DFT results

Calculations on orthorhombic VGe in Cmcm, no. 63 with DFT (r2SCAN) yield a largest local spin moment inside an integration sphere of 1.05 Bohr magnetons.